DFT results

compound	symmetry	functional	result	experiment
Mg-Rh-Ga-Sn compound Mg2Rh4GaSn	P4/mmm	PBEsol+SOC	Drude plasma frequency 4.4 eV; rms electron speed at EF 0.71 ×10⁶ m/s; logarithmic average phonon frequency ω_log 18 meV; root-mean-square phonon energy ħω_2 weighted by electron–phonon coupling 22 meV; electron-phonon coupling constant λ times mean square phonon energy 29 meV²; λ-weighted median phonon energy 18 meV	-
Ti8C5	R-3m	r2SCAN meta-GGA	Drude plasma frequency 1.9 eV; rms electron speed at EF 0.24 ×10⁶ m/s; logarithmic average phonon frequency ω_log 39 meV; root-mean-square phonon energy ħω_2 weighted by electron–phonon coupling 48 meV; electron-phonon coupling constant λ times mean square phonon energy 400 meV²; λ-weighted median phonon energy 36 meV	-
Sr2PdAu3Al4	P-4m2	PBEsol+SOC	ωp (E ∥ a) 5.0 eV; Drude plasma energy ħω_p in the c direction 3.0 eV	-
hexagonal tantalum heminitride	P-31m	PBEsol+SOC	Drude plasma frequency 3.9 eV; rms electron speed at EF 0.48 ×10⁶ m/s; DOS at EF summed over both spin channels 0.33 per eV per atom; electron–phonon mass-enhancement parameter λ 0.39; transport EPC parameter 0.40; phonon energy at which the cumulative transport electron-phonon coupling reaches half its total 16 meV	-
Y-Ni-Ga compound Y3Ni6Ga2	Im-3m	r2SCAN meta-GGA	Drude plasma frequency 2.2 eV; rms electron speed at EF 0.22 ×10⁶ m/s; DOS at EF summed over both spin channels 0.60 per eV per atom; electron–phonon mass-enhancement parameter λ 0.40; transport EPC parameter 0.37; phonon energy at which the cumulative transport electron-phonon coupling reaches half its total 16 meV	-
Hf-V-Ir compound Hf2V3Ir	R-3m	r2SCAN meta-GGA	Drude plasma frequency 3.1 eV; rms electron speed at EF 0.40 ×10⁶ m/s; DOS at EF summed over both spin channels 0.38 per eV per atom; electron–phonon mass-enhancement parameter λ 0.16; transport EPC parameter 0.16; phonon energy at which the cumulative transport electron-phonon coupling reaches half its total 28 meV	-
FeB-type YNi	-	r2SCAN meta-GGA	Drude plasma frequency 3.6 eV; rms electron speed at EF 0.38 ×10⁶ m/s; DOS at EF summed over both spin channels 0.69 per eV per atom; electron–phonon mass-enhancement parameter λ 0.37; transport EPC parameter 0.38; phonon energy at which the cumulative transport electron-phonon coupling reaches half its total 14 meV	-
Sc-Ni-Pd compound Sc3NiPd2	P4/mmm	r2SCAN meta-GGA	ωp (E ∥ a) 6.3 eV; Drude plasma energy ħω_p in the c direction 6.3 eV	-
Ca4In2N	I41/amd	r2SCAN meta-GGA	Drude plasma frequency 2.6 eV; rms electron speed at EF 0.45 ×10⁶ m/s; logarithmic average phonon frequency ω_log 13 meV; root-mean-square phonon energy ħω_2 weighted by electron–phonon coupling 18 meV; electron-phonon coupling constant λ times mean square phonon energy 72 meV²; λ-weighted median phonon energy 11 meV	-
Ca-Ag compound CaAg	Cmcm	r2SCAN meta-GGA	ωp (E ∥ a) 4.4 eV; ωp (E ∥ b) 4.6 eV; Drude plasma energy ħω_p in the c direction 6.0 eV	-
Y2MgCu2	P4/mbm	r2SCAN meta-GGA	ωp (E ∥ a) 4.1 eV; Drude plasma energy ħω_p in the c direction 4.1 eV	-
Chevrel-phase Mo3S4	-	r2SCAN meta-GGA	ωp (E ∥ a) 1.7 eV; Drude plasma energy ħω_p in the c direction 1.6 eV	-
Ba-Pt compound BaPt	P6_3/mmc	r2SCAN meta-GGA	ωp (E ∥ a) 2.2 eV; Drude plasma energy ħω_p in the c direction 2.5 eV	-
Ni-Ga-Sn compound NiGaSn	F-43m	PBEsol+SOC	Drude plasma frequency 7.1 eV; rms electron speed at EF 1.00 ×10⁶ m/s; DOS at EF summed over both spin channels 0.33 per eV per atom; electron–phonon mass-enhancement parameter λ 0.34; transport EPC parameter 0.33; phonon energy at which the cumulative transport electron-phonon coupling reaches half its total 16 meV	-
o-MAX ScMo2AlC2	-	r2SCAN meta-GGA	ωp (E ∥ a) 2.9 eV; Drude plasma energy ħω_p in the c direction 2.5 eV	-
aluminum titanium nitride AlTiN2	P4/mmm	r2SCAN meta-GGA	Drude plasma frequency 6.0 eV; rms electron speed at EF 0.70 ×10⁶ m/s; logarithmic average phonon frequency ω_log 33 meV; root-mean-square phonon energy ħω_2 weighted by electron–phonon coupling 43 meV; electron-phonon coupling constant λ times mean square phonon energy 910 meV²; λ-weighted median phonon energy 30 meV	-
Ba-Cu-Al compound BaCuAl2	Cmcm	r2SCAN meta-GGA	ωp (E ∥ a) 4.5 eV; ωp (E ∥ b) 3.3 eV; Drude plasma energy ħω_p in the c direction 4.6 eV	-
Ba-Mg-Au compound BaMg2Au2	I4/mmm	PBEsol+SOC	Drude plasma frequency 4.4 eV; rms electron speed at EF 0.61 ×10⁶ m/s; logarithmic average phonon frequency ω_log 8.8 meV; root-mean-square phonon energy ħω_2 weighted by electron–phonon coupling 14 meV; electron-phonon coupling constant λ times mean square phonon energy 58 meV²; λ-weighted median phonon energy 8.2 meV	-
Sc-Fe-Sn compound ScFe6Sn6	P6/mmm	DFT (PBEsol)	plasma frequency per spin channel 1.3 eV; Fermi-level DOS for each spin direction 0.32 per eV per atom; λe-ph (spin-up and spin-down carriers, each) 0.42; transport EPC parameter in each spin channel 0.43	-
tantalum germanide Ta2Ge	I4/mcm	PBEsol+SOC	Drude plasma frequency 2.6 eV; rms electron speed at EF 0.28 ×10⁶ m/s; DOS at EF summed over both spin channels 0.52 per eV per atom; electron–phonon mass-enhancement parameter λ 0.47; transport EPC parameter 0.50; phonon energy at which the cumulative transport electron-phonon coupling reaches half its total 13 meV	-
L10 TiGa	P4/mmm	r2SCAN meta-GGA	Drude plasma frequency 5.1 eV; rms electron speed at EF 0.50 ×10⁶ m/s; DOS at EF summed over both spin channels 0.61 per eV per atom; electron–phonon mass-enhancement parameter λ 0.34; transport EPC parameter 0.36; phonon energy at which the cumulative transport electron-phonon coupling reaches half its total 22 meV	-
Sc-Mg-Rh compound Sc2MgRh3	P4/mmm	r2SCAN meta-GGA	Drude plasma frequency 4.9 eV; rms electron speed at EF 0.69 ×10⁶ m/s; logarithmic average phonon frequency ω_log 19 meV; root-mean-square phonon energy ħω_2 weighted by electron–phonon coupling 23 meV; electron-phonon coupling constant λ times mean square phonon energy 60 meV²; λ-weighted median phonon energy 18 meV	-
niobium cobalt silicide Nb4Co4Si7	I4/mmm	r2SCAN meta-GGA	Drude plasma frequency 2.4 eV; rms electron speed at EF 0.24 ×10⁶ m/s; DOS at EF summed over both spin channels 0.50 per eV per atom; electron–phonon mass-enhancement parameter λ 0.35; transport EPC parameter 0.36; phonon energy at which the cumulative transport electron-phonon coupling reaches half its total 23 meV	-
Zr-Sn compound ZrSn2	Fddd	r2SCAN meta-GGA	Drude plasma frequency 4.7 eV; rms electron speed at EF 0.77 ×10⁶ m/s; DOS at EF summed over both spin channels 0.32 per eV per atom; electron–phonon mass-enhancement parameter λ 0.29; transport EPC parameter 0.30; phonon energy at which the cumulative transport electron-phonon coupling reaches half its total 15 meV	-
SmPtAl	Pnma	r2SCAN meta-GGA	Drude plasma frequency 3.3 eV; rms electron speed at EF 0.38 ×10⁶ m/s; logarithmic average phonon frequency ω_log 10 meV; root-mean-square phonon energy ħω_2 weighted by electron–phonon coupling 15 meV; electron-phonon coupling constant λ times mean square phonon energy 130 meV²; λ-weighted median phonon energy 10 meV	-
Hf2TlC MAX phase	-	r2SCAN meta-GGA	Drude plasma frequency 4.2 eV; rms electron speed at EF 0.74 ×10⁶ m/s; DOS at EF summed over both spin channels 0.22 per eV per atom; electron–phonon mass-enhancement parameter λ 0.17; transport EPC parameter 0.19; phonon energy at which the cumulative transport electron-phonon coupling reaches half its total 16 meV	-
strontium nickel copper antimonide Sr2NiCuSb2	P-6m2	PBEsol+SOC	ωp (E ∥ a) 3.8 eV; Drude plasma energy ħω_p in the c direction 0.68 eV	-
hcp osmium	-	PBEsol+SOC	Drude plasma frequency 8.1 eV; rms electron speed at EF 0.76 ×10⁶ m/s; DOS at EF summed over both spin channels 0.60 per eV per atom; electron–phonon mass-enhancement parameter λ 0.40; transport EPC parameter 0.45; phonon energy at which the cumulative transport electron-phonon coupling reaches half its total 20 meV	electron–phonon coupling constant = 0.4
Co-Ir compound Co8Ir	I4/mmm	DFT (PBEsol)	plasma frequency of the majority-spin carriers 4.4 eV; electron-phonon coupling strength in the majority-spin channel 0.18; transport e-ph coupling strength of majority-spin electrons 0.18; spin-resolved plasma frequency (minority channel) 4.0 eV; minority-spin DOS at EF 0.99 per eV per atom; minority-spin electron-phonon coupling constant λ 0.83	-
Nb10Si6C	P-31m	r2SCAN meta-GGA	Drude plasma frequency 3.4 eV; rms electron speed at EF 0.37 ×10⁶ m/s; DOS at EF summed over both spin channels 0.49 per eV per atom; electron–phonon mass-enhancement parameter λ 0.47; transport EPC parameter 0.47; phonon energy at which the cumulative transport electron-phonon coupling reaches half its total 21 meV	-
Y-Pd-In compound Y2Pd2In	P4/mbm	r2SCAN meta-GGA	ωp (E ∥ a) 3.1 eV; Drude plasma energy ħω_p in the c direction 4.3 eV	-
niobium nitride Nb4N5	I4/m	r2SCAN meta-GGA	ωp (E ∥ a) 2.9 eV; Drude plasma energy ħω_p in the c direction 7.7 eV	-